{"compound": "(0001) WSn2 surface", "space_group": "P6222", "system": "7.5 Å film", "method": "HSEsol", "computed band gap [eV]": 0.0}
{"compound": "Ti8V2C3N3", "space_group": "P3m1", "method": "DFT-PBE", "density [g/cm³]": 5.070, "mean distance to the nearest neighbour [Å]": 2.202, "lattice constant a [Å]": 2.989, "lattice constant c [Å]": 23.82, "mean distance from V to its 12 nearest neighbours [Å]": 2.913}
{"compound": "WSeTe", "space_group": "P63mc", "system": "nanosheet, 1 layer", "method": "DFT (r2SCAN)", "computed smallest direct gap [eV]": 1.484}
{"compound": "(111) cubic magnesium germanide surface", "system": "11.0 Å film", "method": "DFT-PBE", "computed smallest direct gap [eV]": 0.812, "measured": "bulk Mg2Ge (Fm-3m): smallest direct gap 1.64 eV"}